Relaxed structures from a DFT study of a Ga vacancy near the interface of SiO2 on the polar faces of GaN

They can include metastable forms and reference structures, such as a clean host or a free molecule. Learned potentials proposed many of the starting structures, and made any amorphous part.

A periodic cell (Ga78H6N75O73Si33, charge -1), relaxed in r2SCAN:
265
Lattice="11.4786 0 0 -0.4415 11.4701 0 0.483 -0.349 25.1699" pbc="T T T"
N 8.383 7.196 0.528
N 2.22 8.835 0.471
N 4.502 11.095 0.632
N 9.303 4.178 0.74
N 5.324 7.994 0.711
N 6.155 4.869 0.776
N 3.131 5.728 0.75
N 0.038 6.472 0.757
N 7.629 10.341 0.849
N 1.802 0.447 0.866
N 10.227 1.176 0.926
N 7.099 1.911 0.921
N 0.914 3.466 0.897
N 10.623 9.54 0.86
N 4.013 2.707 0.999
Ga 7.919 5.425 1.292
Ga 10.177 7.713 1.326
Ga 7.105 8.535 1.348
Ga 3.982 9.327 1.272
Ga 6.664 0.096 1.42
Ga 3.627 0.866 1.399
Ga 11.039 4.745 1.442
Ga 4.9 6.19 1.423
Ga 1.79 7.048 1.351
Ga 0.946 10.072 1.36
Ga 0.48 1.688 1.529
Ga 8.882 2.416 1.453
Ga 2.675 3.992 1.487
Ga 9.363 10.872 1.509
Ga 5.781 3.173 1.563
N 3.985 9.288 3.248
N 7.941 5.475 3.273
N 4.873 6.24 3.345
N 1.79 7.02 3.316
N 10.168 7.739 3.321
N 7.079 8.521 3.293
N 0.928 10.042 3.3
N 6.642 0.094 3.371
N 3.583 0.863 3.369
N 0.488 1.646 3.441
N 8.844 2.408 3.397
N 2.671 3.961 3.402
N 11.052 4.723 3.404
N 9.311 10.825 3.427
N 5.761 3.172 3.472
Ga 8.388 7.241 3.942
Ga 1.817 0.334 4.006
Ga 10.189 1.149 4.032
Ga 7.078 1.874 4.03
Ga 0.92 3.442 4.019
Ga 9.254 4.215 3.963
Ga 6.187 4.986 4.026
Ga 5.295 8.024 3.966
Ga 10.654 9.532 3.959
Ga 7.531 10.293 3.99
Ga 4.433 11.034 4.013
Ga 3.972 2.66 4.053
Ga 3.1 5.763 4.085
Ga 0.066 6.514 4.096
Ga 2.244 8.773 4.053
N 0.91 3.402 5.945
N 9.191 4.167 5.903
N 8.309 7.262 5.892
N 5.29 8.017 5.939
N 2.248 8.86 5.927
N 10.638 9.563 5.906
N 7.53 10.297 5.946
N 1.788 0.346 5.954
N 10.181 1.141 5.977
N 7.047 1.87 5.964
N 3.967 2.632 6.001
N 6.187 4.979 5.97
N 3.156 5.679 5.95
N 4.453 11.036 5.977
N 11.32 6.441 6.085
Ga 10.977 4.574 6.449
Ga 8.804 2.39 6.534
Ga 10.042 7.835 6.462
Ga 9.31 10.805 6.543
Ga 6.639 0.088 6.586
Ga 3.554 0.837 6.577
Ga 0.507 1.623 6.564
Ga 5.738 3.192 6.566
Ga 2.66 4.016 6.581
Ga 7.925 5.482 6.577
Ga 4.792 6.239 6.612
Ga 7.023 8.53 6.579
Ga 3.928 9.231 6.612
Ga 0.954 9.998 6.587
Ga 0.089 6.492 8.118
N 11.05 4.636 8.426
N 10.154 7.804 8.447
N 3.574 0.862 8.547
N 0.541 1.616 8.525
N 8.834 2.408 8.462
N 5.77 3.199 8.526
N 7.933 5.488 8.543
N 9.355 10.791 8.497
N 6.674 0.092 8.553
N 2.653 3.995 8.552
N 4.825 6.246 8.625
N 7.088 8.531 8.55
N 3.978 9.225 8.636
N 0.965 10.035 8.6
Ga 10.199 1.15 9.003
Ga 7.086 1.911 9.134
Ga 3.983 2.694 9.083
Ga 0.918 3.415 9.132
Ga 9.285 4.193 9.063
Ga 8.434 7.262 9.147
Ga 4.458 11.066 9.149
Ga 1.844 0.352 9.236
Ga 6.172 4.964 9.24
Ga 10.684 9.529 9.162
Ga 7.601 10.308 9.166
Ga 5.368 7.99 9.251
Ga 3.1 5.695 9.382
N 1.428 6.881 9.386
Ga 2.207 8.753 9.35
N 0.592 6.62 10.669
N 10.223 1.178 10.883
N 3.995 2.747 10.979
N 9.399 4.213 10.992
N 7.137 1.951 11.086
N 8.566 7.269 11.112
N 7.739 10.354 11.116
N 4.544 11.145 11.142
N 0.926 3.414 11.157
N 10.823 9.507 11.226
N 1.92 0.403 11.315
N 6.258 4.937 11.264
Ga 11.194 4.873 11.329
N 3.28 5.712 11.314
N 5.517 8.033 11.286
N 2.42 8.819 11.299
Ga 10.456 7.62 11.423
Ga 8.938 2.433 11.638
Ga 4.188 9.345 11.58
Ga 6.811 0.158 11.705
Ga 3.745 1.031 11.742
Ga 0.425 1.579 11.68
Ga 5.737 3.107 11.734
Ga 8.074 5.451 11.694
Ga 9.535 10.898 11.655
Ga 2.713 3.929 11.875
Ga 7.326 8.602 11.886
Ga 5.003 6.241 12.021
Ga 2.009 7.012 12.002
Ga 1.096 10.063 12.014
O 10.744 6.116 12.771
O 10.968 0.319 13.162
O 4.927 2.043 13.227
O 6.674 -0.185 13.449
O 8.958 2.017 13.41
H 2.582 3.685 13.38
O 8.34 5.322 13.478
H 1.585 6.907 13.454
O 7.488 8.943 13.684
O 4.965 6.371 13.848
O 1.437 9.841 13.783
Si 9.794 5.63 14.055
Si 9.852 0.955 14.222
Si 7.129 10.356 14.405
Si 5.066 2.44 14.813
O 6.168 3.656 14.798
O 10.402 4.314 14.756
O 3.287 8.128 14.794
O 8.532 11.161 14.758
Si 2.454 9.516 14.971
O 3.59 10.69 15.004
Si 4.037 6.723 15.115
O 9.788 6.843 15.136
O 2.914 5.537 15.294
O 10.654 1.734 15.395
O 3.659 2.97 15.403
O 1.125 3.487 15.664
O 6.158 10.229 15.717
O 5.542 1.216 15.753
Si 11.018 3.258 15.822
Si 2.606 4.076 15.928
O 7.478 5.916 15.911
Si 4.814 11.1 15.997
Si 6.882 4.391 16.057
Si 8.674 6.971 16.303
O 1.689 9.447 16.382
O 4.846 6.881 16.548
O 8.356 8.551 16.547
O 8.012 3.372 16.592
O 10.641 9.899 16.869
O 5.729 4.525 17.199
O 10.442 3.444 17.345
Si 9.138 9.666 17.444
O 2.677 4.233 17.511
O 4.32 10.821 17.513
Si 0.612 9.565 17.551
O 8.209 10.981 17.626
O 9.24 6.484 17.744
Si 5.377 5.992 17.818
Si 8.922 3.253 17.934
O 0.564 8.157 18.369
O 1.06 10.776 18.547
O 6.731 6.485 18.605
O 8.672 1.854 18.693
Si 8.117 0.351 18.924
Si 2.865 4.92 18.939
O 4.202 5.847 18.916
Si 4.98 -0.171 19.048
O 8.462 4.398 18.994
Si 8.264 6.011 18.959
O 9.429 9.197 18.975
O 6.529 0.295 19.122
O 4.092 1.164 19.311
O 1.59 5.845 19.305
Si 1.065 7.33 19.677
O 3.044 3.676 19.929
O 4.137 10.058 20.044
Si 1.299 -0.111 20.054
O 1.693 1.454 20.2
Si 3.192 2.115 20.28
O 2.319 8.138 20.286
Si 9.51 10.108 20.327
O 8.276 11.145 20.277
O 8.714 6.641 20.363
O 10.808 11.06 20.457
O 11.304 7.148 20.725
Si 2.958 9.443 21.006
O 1.821 10.591 21.092
Si 9.808 7.372 21.309
O 9.509 8.962 21.452
O 3.94 2.188 21.699
O 5.285 0.01 22.372
O 3.24 8.959 22.536
Si 4.779 1.451 22.85
O 9.597 6.744 22.809
O 5.699 8.932 23.431
O 4.845 4.446 23.544
O 1.096 7.62 23.509
O 5.992 2.215 23.611
O 9.721 2.229 23.639
O 10.985 4.599 23.57
O 2.257 5.014 23.585
O 1.048 1.168 23.74
O 8.293 4.403 23.667
O 6.916 6.551 23.673
O 7.709 -0.267 23.805
O 4.209 6.886 23.817
O 8.29 8.625 23.815
Si 2.242 8.688 23.821
Ga 5.522 10.665 23.83
O 9.835 10.65 23.833
Si 8.473 7.039 23.949
O 1.563 10.177 23.886
O 3.622 1.016 23.965
Ga 6.531 3.988 24.013
Ga 0.706 5.884 23.98
Ga 10.784 0.885 24.133
Si 9.726 3.764 24.086
Si 3.701 5.362 24.131
Si 5.668 7.533 24.118
Si 2.235 0.256 24.279
Si 8.371 10.156 24.252
H 1.399 3.082 25.043
H 11.053 9.289 25.011
H 7.537 1.529 25.066
H 4.565 2.383 25.154

A periodic cell (Ga78H6N75O73Si33, charge -1), relaxed in r2SCAN:
265
Lattice="11.4786 0 0 -0.4415 11.4701 0 0.483 -0.349 25.1699" pbc="T T T"
N 2.289 8.858 0.433
N 8.443 7.216 0.505
N 4.576 11.123 0.612
N 9.362 4.194 0.692
N 6.233 4.892 0.749
N 3.207 5.742 0.714
N 0.104 6.492 0.709
N 5.395 8.019 0.69
N 1.874 0.471 0.844
N 0.998 3.475 0.841
N 10.695 9.579 0.812
N 7.704 10.366 0.84
N 10.298 1.201 0.906
N 7.179 1.935 0.903
N 4.094 2.732 0.976
Ga 4.055 9.354 1.237
Ga 8 5.446 1.278
Ga 1.865 7.071 1.28
Ga 10.24 7.75 1.254
Ga 7.182 8.558 1.337
Ga 1.014 10.097 1.327
Ga 6.741 0.123 1.401
Ga 3.7 0.893 1.372
Ga 8.96 2.444 1.444
Ga 11.109 4.746 1.359
Ga 4.976 6.212 1.389
Ga 0.551 1.714 1.509
Ga 5.862 3.198 1.54
Ga 2.746 4.009 1.452
Ga 9.44 10.898 1.497
N 1.874 7.051 3.248
N 10.229 7.791 3.223
N 4.071 9.319 3.222
N 3.661 0.896 3.343
N 11.129 4.716 3.299
N 8.041 5.504 3.26
N 4.961 6.265 3.32
N 7.172 8.544 3.282
N 1.003 10.072 3.275
N 6.731 0.126 3.353
N 0.568 1.678 3.423
N 8.932 2.443 3.39
N 5.848 3.201 3.449
N 2.746 3.989 3.375
N 9.399 10.854 3.416
Ga 0.097 6.526 3.924
Ga 8.498 7.27 3.944
Ga 5.393 8.055 3.935
Ga 10.729 9.544 3.946
Ga 1.894 0.37 3.981
Ga 10.272 1.177 4.029
Ga 7.172 1.908 4.019
Ga 4.059 2.693 4.021
Ga 0.983 3.481 4.002
Ga 9.365 4.25 3.97
Ga 6.291 5.012 3.997
Ga 3.174 5.795 4.007
Ga 2.321 8.802 3.979
Ga 7.62 10.321 3.978
Ga 4.52 11.075 3.978
N -0.071 6.469 5.8
N 1.875 0.393 5.931
N 0.985 3.456 5.933
N 9.347 4.226 5.916
N 6.308 5.006 5.941
N 3.321 5.658 5.891
N 8.478 7.292 5.903
N 5.42 8.054 5.905
N 2.375 8.982 5.864
N 10.732 9.568 5.897
N 7.628 10.329 5.932
N 4.548 11.094 5.938
N 10.272 1.163 5.974
N 7.161 1.916 5.954
N 4.066 2.678 5.968
Ga 8.927 2.449 6.541
Ga 11.149 4.748 6.513
Ga 10.284 7.791 6.521
Ga 9.409 10.819 6.547
Ga 6.749 0.13 6.575
Ga 3.638 0.878 6.559
Ga 0.582 1.677 6.568
Ga 5.844 3.222 6.558
Ga 2.729 4.012 6.574
Ga 8.06 5.517 6.585
Ga 4.956 6.283 6.591
Ga 7.173 8.553 6.574
Ga 4.082 9.286 6.583
Ga 1.01 10.056 6.577
N 6.778 0.137 8.536
N 3.652 0.892 8.518
N 0.611 1.666 8.53
N 8.93 2.449 8.472
N 5.854 3.223 8.511
N 2.732 3.995 8.516
N 11.153 4.708 8.466
N 10.277 7.799 8.484
N 7.21 8.556 8.544
N 9.442 10.809 8.501
N 8.05 5.506 8.556
N 5.019 6.267 8.556
N 1.99 7.04 8.552
N 4.153 9.318 8.563
N 1.025 10.092 8.56
Ga 0.211 6.526 8.907
Ga 10.276 1.17 9.017
Ga 7.175 1.946 9.134
Ga 4.06 2.719 9.065
Ga 9.391 4.22 9.117
Ga 2.356 8.789 9.118
Ga 4.559 11.128 9.127
Ga 1.914 0.39 9.22
Ga 0.989 3.461 9.174
Ga 6.286 4.979 9.238
Ga 3.238 5.767 9.171
Ga 8.532 7.281 9.185
Ga 5.475 8.023 9.213
Ga 10.763 9.538 9.195
Ga 7.685 10.337 9.171
N 0.252 6.521 10.821
N 10.249 1.181 10.9
N 4.008 2.751 10.955
N 7.145 1.952 11.088
N 9.377 4.201 11.063
N 3.258 5.75 11.125
N 2.394 8.808 11.102
N 7.757 10.364 11.124
N 4.556 11.15 11.118
N 0.923 3.429 11.206
N 8.531 7.268 11.173
N 5.508 8.047 11.242
N 10.811 9.488 11.245
N 1.943 0.405 11.292
N 6.243 4.95 11.26
Ga 4.149 9.338 11.479
Ga 11.13 4.843 11.567
Ga 10.377 7.6 11.626
Ga 6.817 0.157 11.704
Ga 3.762 1.04 11.733
Ga 0.455 1.579 11.687
Ga 8.94 2.415 11.668
Ga 5.74 3.116 11.724
Ga 9.556 10.902 11.68
Ga 2.739 3.989 11.796
Ga 8.044 5.447 11.76
Ga 1.915 6.999 11.751
Ga 7.295 8.614 11.888
Ga 1.114 10.033 11.917
Ga 4.943 6.262 11.962
O 10.674 6.04 13.031
O 10.964 0.306 13.196
O 4.907 2.042 13.215
H 2.732 3.901 13.323
H 1.686 6.939 13.265
O 8.956 1.993 13.438
O 6.67 -0.158 13.452
O 8.22 5.306 13.555
O 7.434 8.94 13.688
O 1.476 9.779 13.675
O 4.843 6.369 13.796
Si 9.648 5.582 14.219
Si 9.839 0.924 14.255
Si 7.095 10.357 14.407
Si 4.993 2.423 14.811
O 8.51 11.129 14.776
O 6.093 3.638 14.867
O 3.196 8.084 14.894
Si 2.407 9.497 14.94
O 10.181 4.258 14.956
O 3.562 10.652 14.969
Si 3.962 6.676 15.111
O 2.843 5.492 15.314
O 9.663 6.831 15.257
O 3.551 2.918 15.351
O 10.605 1.681 15.466
O 1.016 3.493 15.678
O 6.119 10.229 15.714
O 5.465 1.2 15.75
Si 10.924 3.206 15.924
Si 2.523 4.028 15.924
O 7.399 5.853 16.019
Si 4.762 11.08 15.979
Si 6.81 4.324 16.149
O 1.566 9.547 16.31
Si 8.557 6.95 16.416
O 4.809 6.793 16.533
O 8.222 8.528 16.639
O 7.938 3.306 16.692
O 10.528 9.885 16.858
O 5.656 4.45 17.29
O 10.384 3.357 17.465
O 2.642 4.13 17.512
Si 0.52 9.592 17.511
Si 9.044 9.658 17.479
O 4.258 10.802 17.492
O 8.127 10.978 17.674
Si 5.3 5.941 17.845
O 9.15 6.476 17.848
Si 8.852 3.211 18.036
O 0.531 8.17 18.311
O 0.947 10.796 18.528
O 6.633 6.439 18.672
O 8.599 1.826 18.814
Si 2.774 4.877 18.918
O 4.095 5.825 18.912
Si 4.898 -0.175 19.022
Si 8.031 0.324 18.985
Si 8.168 5.982 19.045
O 9.387 9.198 19.002
O 6.441 0.286 19.144
O 8.389 4.372 19.079
O 1.487 5.813 19.209
O 4.008 1.162 19.269
Si 1.01 7.308 19.604
O 2.932 3.664 19.953
O 4.05 10.054 20.01
Si 1.219 -0.131 20.055
O 2.286 8.064 20.239
O 1.66 1.414 20.265
Si 3.145 2.103 20.281
O 8.171 11.087 20.33
O 8.626 6.635 20.439
Si 9.452 10.108 20.352
O 10.717 11.105 20.463
O 11.252 7.135 20.659
Si 2.892 9.388 20.951
O 1.707 10.485 21.056
Si 9.787 7.369 21.302
O 9.505 8.958 21.47
O 3.974 2.189 21.659
O 5.333 0.028 22.346
O 3.254 8.934 22.471
Si 4.829 1.474 22.812
O 9.653 6.758 22.819
O 5.727 8.959 23.41
O 4.911 4.466 23.504
O 11.048 4.602 23.531
O 2.321 5.043 23.549
O 1.127 7.649 23.491
O 6.047 2.235 23.571
O 9.778 2.236 23.601
O 8.35 4.411 23.618
O 1.109 1.184 23.717
O 6.968 6.57 23.65
O 7.772 -0.244 23.796
O 4.271 6.907 23.795
O 8.32 8.646 23.813
Si 2.29 8.703 23.784
Ga 5.585 10.697 23.801
O 9.895 10.665 23.811
O 3.682 1.053 23.946
Ga 0.759 5.901 23.931
Si 8.52 7.06 23.941
O 1.645 10.205 23.86
Si 9.78 3.774 24.041
Ga 6.594 4.005 23.979
Ga 10.845 0.901 24.11
Si 3.768 5.38 24.093
Si 5.726 7.559 24.094
Si 8.433 10.178 24.242
Si 2.302 0.283 24.258
H 7.627 1.554 25.047
H 1.5 3.067 24.988
H 11.126 9.355 24.966
H 4.65 2.405 25.131

A periodic cell (Ga78H6N75O73Si33, charge +1), relaxed in r2SCAN:
265
Lattice="11.4786 0 0 -0.4415 11.4701 0 0.483 -0.349 25.1699" pbc="T T T"
N 8.424 7.242 0.513
N 2.27 8.894 0.454
N 4.556 11.162 0.623
N 9.343 4.225 0.723
N 0.086 6.529 0.748
N 5.369 8.04 0.725
N 6.202 4.934 0.787
N 3.169 5.795 0.779
N 10.68 9.603 0.831
N 7.687 10.386 0.843
N 1.853 0.509 0.857
N 10.278 1.23 0.91
N 7.154 1.97 0.904
N 0.987 3.522 0.888
N 4.055 2.793 1.012
Ga 4.034 9.394 1.221
Ga 3.682 0.941 1.35
Ga 7.974 5.477 1.279
Ga 1.833 7.13 1.306
Ga 10.211 7.776 1.264
Ga 7.164 8.582 1.329
Ga 0.998 10.137 1.312
Ga 6.73 0.152 1.381
Ga 8.938 2.469 1.438
Ga 11.083 4.784 1.379
Ga 4.942 6.242 1.426
Ga 0.525 1.75 1.499
Ga 5.841 3.228 1.542
Ga 2.72 4.071 1.516
Ga 9.421 10.927 1.486
N 10.2 7.808 3.247
N 4.05 9.366 3.241
N 6.724 0.153 3.344
N 3.644 0.951 3.34
N 11.103 4.752 3.331
N 8.005 5.527 3.276
N 1.834 7.14 3.333
N 7.141 8.564 3.287
N 0.987 10.123 3.287
N 0.546 1.72 3.424
N 8.912 2.462 3.392
N 4.897 6.289 3.396
N 9.384 10.872 3.415
N 5.829 3.225 3.461
N 2.725 4.075 3.472
Ga 8.462 7.29 3.944
Ga 5.37 8.09 3.93
Ga 10.706 9.563 3.931
Ga 4.515 11.137 3.949
Ga 1.879 0.431 3.957
Ga 10.251 1.195 4.016
Ga 7.156 1.928 4.013
Ga 4.045 2.734 4.024
Ga 0.946 3.51 4.017
Ga 9.329 4.264 3.966
Ga 6.263 5.03 3.996
Ga 3.106 5.887 4.05
Ga 0.055 6.553 3.962
Ga 2.312 8.907 3.982
Ga 7.603 10.342 3.963
N 1.881 0.395 5.909
N 0.961 3.45 5.948
N 9.302 4.217 5.917
N -0.028 6.459 5.865
N 8.437 7.293 5.908
N 5.328 8.076 5.907
N 10.777 9.544 5.883
N 7.619 10.325 5.923
N 4.523 11.119 5.913
N 10.257 1.153 5.966
N 7.13 1.915 5.953
N 4.038 2.74 5.978
N 6.231 5.021 5.95
N 3.018 5.908 6.191
Ga 3.63 0.909 6.549
Ga 8.901 2.43 6.538
Ga 11.093 4.718 6.51
Ga 10.256 7.774 6.503
Ga 3.963 9.345 6.493
Ga 1.09 10.04 6.487
Ga 9.418 10.8 6.53
Ga 6.736 0.122 6.569
Ga 0.558 1.649 6.566
Ga 5.831 3.217 6.578
Ga 2.674 3.941 6.646
Ga 8.025 5.512 6.585
Ga 7.137 8.567 6.569
Ga 5.011 6.321 6.652
N 2.216 6.872 6.781
N 2.079 6.843 8.149
N 6.754 0.095 8.527
N 3.642 0.849 8.499
N 0.597 1.608 8.52
N 8.911 2.408 8.466
N 5.84 3.19 8.521
N 11.143 4.646 8.46
N 10.268 7.761 8.462
N 7.185 8.526 8.531
N 4.11 9.262 8.485
N 1.027 10.019 8.482
N 9.432 10.766 8.48
N 2.712 3.906 8.555
N 8.034 5.473 8.55
N 5.016 6.232 8.577
Ga 0.126 6.45 8.898
Ga 10.257 1.126 9.013
Ga 7.16 1.902 9.143
Ga 4.066 2.646 9.099
Ga 9.364 4.173 9.12
Ga 2.346 8.757 9.061
Ga 4.538 11.078 9.114
Ga 1.907 0.342 9.207
Ga 0.958 3.385 9.215
Ga 3.283 5.628 9.2
Ga 8.506 7.251 9.183
Ga 5.459 8.004 9.216
Ga 10.75 9.503 9.169
Ga 7.674 10.305 9.166
Ga 6.294 4.93 9.267
N 0.276 6.478 10.762
N 10.235 1.136 10.887
N 4 2.704 10.975
N 2.374 8.719 10.995
N 7.13 1.907 11.087
N 9.369 4.164 11.054
N 3.241 5.707 11.097
N 7.749 10.321 11.11
N 4.535 11.091 11.102
N 0.906 3.372 11.223
N 8.524 7.232 11.152
N 5.487 8.012 11.226
N 10.807 9.443 11.212
N 1.935 0.353 11.253
N 6.232 4.905 11.264
Ga 4.117 9.286 11.478
Ga 11.124 4.801 11.562
Ga 10.378 7.548 11.611
Ga 6.807 0.109 11.706
Ga 0.433 1.508 11.719
Ga 8.931 2.372 11.663
Ga 1.907 6.948 11.75
Ga 9.546 10.859 11.671
Ga 3.756 0.988 11.754
Ga 5.734 3.066 11.761
Ga 2.724 3.937 11.812
Ga 8.037 5.412 11.762
Ga 7.286 8.576 11.89
Ga 1.111 9.979 11.864
Ga 4.936 6.221 11.961
O 10.665 6.043 12.982
O 10.987 0.287 13.172
O 4.908 1.991 13.22
H 2.745 3.913 13.333
H 1.677 6.923 13.254
O 8.955 1.948 13.422
O 6.217 11.25 13.442
O 8.232 5.286 13.543
O 1.607 9.749 13.578
O 7.428 8.89 13.68
O 4.84 6.331 13.775
Si 9.847 0.893 14.247
Si 9.663 5.565 14.205
Si 7.097 10.311 14.407
O 8.528 11.078 14.728
Si 5.007 2.394 14.822
O 6.105 3.612 14.841
O 10.226 4.226 14.883
O 3.216 8.055 14.868
Si 2.445 9.475 14.92
O 3.589 10.633 14.98
Si 3.973 6.645 15.107
O 9.687 6.804 15.243
O 3.564 2.893 15.343
O 2.853 5.464 15.298
O 10.615 1.656 15.444
O 1.035 3.459 15.648
O 6.136 10.204 15.72
O 5.493 1.177 15.755
Si 10.943 3.185 15.896
Si 2.534 4.002 15.923
O 7.419 5.833 15.992
Si 4.782 11.06 15.999
Si 6.824 4.306 16.129
O 1.536 9.527 16.241
Si 8.572 6.932 16.402
O 4.828 6.771 16.513
O 8.239 8.512 16.606
O 7.955 3.289 16.662
O 10.532 9.881 16.853
O 5.666 4.431 17.263
O 10.395 3.357 17.425
O 2.639 4.112 17.506
Si 0.532 9.585 17.485
Si 9.048 9.638 17.467
O 4.268 10.791 17.506
O 8.129 10.958 17.656
Si 5.313 5.919 17.832
O 9.163 6.465 17.833
Si 8.868 3.198 18.01
O 0.553 8.171 18.297
O 0.985 10.79 18.491
O 6.647 6.417 18.654
O 8.626 1.811 18.784
Si 2.777 4.87 18.908
O 4.103 5.81 18.891
Si 4.915 -0.177 19.036
Si 8.046 0.315 18.968
Si 8.183 5.965 19.03
O 9.377 9.167 18.989
O 6.457 0.287 19.139
O 8.405 4.356 19.055
O 1.493 5.811 19.197
O 4.028 1.159 19.295
Si 1.019 7.306 19.593
O 2.933 3.664 19.948
Si 1.232 -0.139 20.018
O 4.07 10.05 20.026
O 1.661 1.406 20.246
O 2.297 8.054 20.241
Si 3.141 2.105 20.28
Si 9.457 10.092 20.328
O 8.184 11.08 20.315
O 8.637 6.615 20.43
O 10.729 11.081 20.416
O 11.261 7.139 20.655
Si 2.894 9.386 20.94
O 1.708 10.481 21.038
Si 9.789 7.367 21.287
O 9.503 8.955 21.463
O 3.94 2.212 21.681
O 5.308 0.063 22.359
O 3.238 8.943 22.477
Si 4.812 1.512 22.825
O 9.639 6.768 22.817
O 1.094 7.686 23.526
O 5.698 8.984 23.46
O 6.04 2.267 23.584
O 9.742 2.266 23.636
O 4.864 4.468 23.59
O 11.032 4.628 23.573
O 2.285 5.065 23.613
O 1.092 1.227 23.741
O 8.329 4.459 23.671
O 6.94 6.588 23.673
O 7.76 -0.219 23.811
O 4.244 6.926 23.833
Si 2.27 8.735 23.777
O 8.301 8.66 23.817
Ga 5.573 10.73 23.793
O 9.887 10.683 23.83
Ga 0.727 5.941 23.949
Si 8.504 7.072 23.931
O 1.639 10.241 23.875
O 3.677 1.092 23.982
Ga 6.57 4.036 23.992
Ga 10.825 0.928 24.099
Si 9.76 3.804 24.068
Si 3.731 5.409 24.144
Si 5.702 7.575 24.118
Si 8.419 10.193 24.236
Si 2.29 0.323 24.262
H 7.601 1.596 25.047
H 1.516 3.14 25.034
H 11.111 9.368 24.983
H 4.579 2.5 25.164
